Within PBE, Ti2SnO6 [C222] is found to have a formation enthalpy of -2.46 eV/atom.
Within PBE, a sheet of ordered WTe0.75S1.25 is found to have a formation enthalpy of -0.47 eV/atom.